Computed values

rVV10 run on Mo1 Se2 Ta1 Te2 in P3m1, (0001) plane strained biaxially by +1.6% finished: electronic density of states near the Fermi level (within about 0.2 eV) = 0.544 states/eV per atom, energy difference ΔE with respect to the unstrained lattice = 5.924 meV per atom, mean biaxial stress (tension positive) = 2.342 GPa
LDA run on L21 TaNi2Ga, constrained to the HfNi2Ga lattice finished: electronic density of states near the Fermi level (within about 0.2 eV) = 0.557 states/eV per atom, average electron speed at the Fermi level = 3.683 10⁵ m/s, largest atomic spin magnetic moment = 0.000 Bohr magnetons
PBEsol run on Al5 Ru3 in Pmm2 finished: electronic density of states near the Fermi level (within about 0.2 eV) = 0.844 states/eV per atom, arithmetic mean of the Voigt and Reuss shear moduli = 70.53 GPa, isotropic Young's modulus in the Voigt–Reuss–Hill (VRH) scheme = 185.2 GPa, VRH Poisson's ratio = 0.313, polycrystalline longitudinal sound velocity = 6.339 km/s, polycrystalline shear wave velocity = 3.308 km/s
r2SCAN+D3(BJ)-ATM run on Al4 Ti5 Y1 in P4/mmm, constrained to the YSc5Al4 lattice finished: electronic density of states near the Fermi level (within about 0.2 eV) = 0.950 states/eV per atom, spin polarisation near the Fermi level = 36.71 %, largest atomic spin magnetic moment = 1.262 Bohr magnetons
PBEsol run on Fe1 Ga1 Mn1 Ni1 in F-43m finished: electronic density of states near the Fermi level (within about 0.2 eV) = 0.624 states/eV per atom, average electron speed at the Fermi level = 1.602 10⁵ m/s, spin polarisation near the Fermi level = 83.79 %, arithmetic mean of the Voigt and Reuss shear moduli = 87.49 GPa, isotropic Young's modulus in the Voigt–Reuss–Hill (VRH) scheme = 230.4 GPa, C11 = 261.9 GPa
revTPSS run on Al1 Cu3 in I4/mmm finished: electronic density of states near the Fermi level (within about 0.2 eV) = 0.314 states/eV per atom, average electron speed at the Fermi level = 9.632 10⁵ m/s
rVV10 run on Hf1 Se2 Te2 Zr1 in P-3m1 finished: electronic density of states near the Fermi level (within about 0.2 eV) = 0.267 states/eV per atom, arithmetic mean of the Voigt and Reuss shear moduli = 20.37 GPa, isotropic Young's modulus in the Voigt–Reuss–Hill (VRH) scheme = 50.21 GPa, C11 = 82.70 GPa, C12 = 16.64 GPa, C13 = 12.73 GPa
SCAN+rVV10 run on Pb2 S1 Se2 Te1 in P3m1 finished: electronic density of states near the Fermi level (within about 0.2 eV) = 0.156 states/eV per atom
PBEsol run on Zn3Sn in R-3m finished: electronic density of states near the Fermi level (within about 0.2 eV) = 0.305 states/eV per atom, average electron speed at the Fermi level = 11.19 10⁵ m/s, arithmetic mean of the Voigt and Reuss shear moduli = 17.87 GPa, isotropic Young's modulus in the Voigt–Reuss–Hill (VRH) scheme = 49.13 GPa, C11 = 78.86 GPa, C12 = 56.28 GPa
HSE06 run on W2Ta2C3 in C2/m finished: electronic density of states near the Fermi level (within about 0.2 eV) = 0.244 states/eV per atom, arithmetic mean of the Voigt and Reuss shear moduli = 178.5 GPa, isotropic Young's modulus in the Voigt–Reuss–Hill (VRH) scheme = 453.6 GPa, VRH Poisson's ratio = 0.271, polycrystalline longitudinal sound velocity = 6.029 km/s, polycrystalline shear wave velocity = 3.381 km/s
r²SCAN run on Ta2Ti5 in I4/mmm finished: electronic density of states near the Fermi level (within about 0.2 eV) = 1.891 states/eV per atom
HSE06 run on Cd4 Sn1 Te5 in Immm finished: electronic density of states near the Fermi level (within about 0.2 eV) = 0.139 states/eV per atom